At the ωB97M-V//ωB97X-D3(BJ) level, the gas-phase ligand exchange AlCl3 + AlH(CH3)2 → AlHCl2 + Al(CH3)2Cl (remark: not checked against measurements) shows a ΔH_r(T = 298 K) of -28.1 kJ/mol, a Δ_rG(100 °C, 1 bar) of -30.9 kJ/mol, a Δ_rG(200 °C, 1 bar) of -31.7 kJ/mol, a Δ_rG(300 °C, 1 bar) of -32.4 kJ/mol and a Δ_rG(400 °C, 1 bar) of -33.2 kJ/mol.
According to r2SCAN-D4//PBE0-D3(BJ), the gas-phase reaction Sc(dmap)3 + H2O → Sc(OH)(dmap)2 + Hdmap (dmap: 1-dimethylamino-2-propoxo) (remark: not checked against measurements) has a 298 K reaction enthalpy of 9.6 kJ/mol.
At the PBE0-D3(BJ) level, the gas-phase reaction IrCp(C2H4)2 + H2 → IrH(C2H4)2 + CpH (remark: not checked against measurements) shows a 298 K reaction enthalpy of 185.4 kJ/mol and an entropy of reaction, ΔS_rxn (T = 298 K, P = 1 bar) of 75 J/(mol K).
According to CCSD(T)//PBE0-D3(BJ), the gas-phase reaction B(NHMe)3 → BH(NHMe)2 + HN=CH2 (remark: not checked against measurements) has a 298 K reaction enthalpy of 169.9 kJ/mol.
At the PBE0-D3(BJ)//ωB97X-D3(BJ) level, TiF₄ + HCl → TiClF₃ + HF (gas-phase protonolysis) (remark: the same calculation in ωB97M-V missed its lab check on transition metals' reaction enthalpies) shows a ΔH_r(T = 298 K) of 24.8 kJ/mol.
At the r2SCAN-D4//PBE0-D3(BJ) level, the gas-phase reaction Ge(hmds)2 + HF → GeF(hmds) + SiMe3(NHSiMe3) (hmds: bis(trimethylsilyl)amido) (remark: not checked against measurements) shows a 298 K reaction enthalpy of -93.8 kJ/mol.
According to ωB97M-V//PBE0-D3(BJ), the gas-phase reaction Zn(C2H5)Cl → ZnHCl + C2H4 (remark: not checked against measurements) has a ΔH_r(T = 298 K) of 104.2 kJ/mol.
According to CCSD(T)//PBE0-D3(BJ), the gas-phase reaction CH3N(CH3)CHCH2 → HN(CH3)2 + C2H2 (remark: not checked against measurements) has a ΔH_r(T = 298 K) of 156.6 kJ/mol.
At the ωB97M-V//PBE0-D3(BJ) level, the gas-phase reaction Al(CH2CHCH2)Cl2 → AlHCl2 + CH2CCH2 (remark: not checked against measurements) shows a ΔH_r(T = 298 K) of 166.4 kJ/mol.
At the r2SCAN-D4//ωB97X-D3(BJ) (ωB97X-V for some structures) level, the gas-phase reaction of Ru(dmbd)(CO)₂ with NH₃ yielding RuH(dmbd)(NH₂)(CO)₂ via oxidative addition (dmbd: 2,3-dimethylbutadiene) (remark: the same calculation in ωB97M-V missed its lab check on transition metals' reaction enthalpies; a species has a lower, rearranged form) shows a ΔH_r(T = 298 K) of 22.8 kJ/mol.
At the RPBE//PBE0-D3(BJ) level, the gas-phase reaction Ni(tmeda)Cl2 → Ni(CH3N(CH2)CH2CH2N(CH3)CH3)Cl + HCl (tmeda: tetramethylethylenediamine) (remark: not checked against measurements; a ground state's spin is unsure) shows a ΔH_r(T = 298 K) of 163.8 kJ/mol.
According to ωB97M-V//ωB97X-D3(BJ), the gas-phase protolysis Si(CH3)3(N(CH3)2) + HCOOH → Si(CH3)3(OCHO) + HN(CH3)2 has a ΔH_r(T = 298 K) of -50.7 kJ/mol, a Δ_rG(100 °C, 1 bar) of -51.1 kJ/mol, a Δ_rG(200 °C, 1 bar) of -51.3 kJ/mol, a Δ_rG(300 °C, 1 bar) of -51.6 kJ/mol and a Δ_rG(400 °C, 1 bar) of -51.8 kJ/mol.